{"formula": "AlTaNb2W4", "sg": "C2/m", "xc": "PET-OMat-S (machine-learned potential)", "bulk elastic modulus [GPa]": 223}
{"formula": "Bi2SbS2", "sg": "C2/m, #12", "xc": "GGA-PBEsol", "volume per atom [Å3/atom]": 26.7}
{"formula": "RbMgCuTe2 (rubidium magnesium copper telluride)", "sg": "I-4m2, #119", "xc": "HSE", "calculated direct gap Eg,dir [eV]": 2.602}
{"formula": "La3GeS2", "sg": "C2/m, #12", "case": "Immm order", "xc": "GGA-PBEsol", "volume per atom [Å3/atom]": 26.2}
{"formula": "intermetallic FeCu3Ni3", "sg": "R3m, #160", "xc": "PET-OMat-S (machine-learned potential)", "enthalpy of formation [eV atom⁻¹]": 0.03}
{"formula": "Co6In2SnSb (cobalt indium tin antimonide)", "sg": "P-6m2, #187", "xc": "PET-OMat-S (machine-learned potential)", "Voigt–Reuss–Hill shear modulus [GPa]": 42.84, "Young's modulus (Voigt–Reuss–Hill average) [GPa]": 114.9, "c11 [GPa]": 176.8, "c12 [GPa]": 115.2, "c13 [GPa]": 67.80, "c33 [GPa]": 229.5}
{"formula": "Pb2HfSnO6 (lead hafnium tin oxide)", "sg": "P4/mmm, #123", "xc": "HSE", "calculated E_gap [eV]": 3.65}
{"formula": "Pd6TlSb (palladium thallium antimonide)", "sg": "P4/mmm, #123", "xc": "PET-OMAD-S (machine-learned potential)", "bulk elastic modulus [GPa]": 162}
{"formula": "Rb2AgRuF6 (rubidium silver ruthenium fluoride)", "sg": "Fm-3m, #225", "xc": "BLYP", "D(E) averaged from about 0.2 eV below to about 0.2 eV above EF [states/eV per atom]": 0.832, "spin polarisation near the Fermi level [%]": -99.99, "maximum site-projected spin moment [Bohr magnetons]": 0.797}
{"formula": "AuAgBr6", "sg": "P312", "xc": "rMS-RPBEl", "enthalpy of formation [eV atom⁻¹]": 0.05}
{"formula": "SrNa2S2 (strontium sodium sulfide)", "sg": "P-3m1, #164", "xc": "GGA-PBEsol", "volume per atom [Å3/atom]": 24.2}
{"formula": "intermetallic MnCo2Pt4Ni", "sg": "P2/m, #10", "xc": "PET-OMat-S (machine-learned potential)", "softest optical mode frequency at q = 0 (negative if unstable) [cm-1]": 50.96}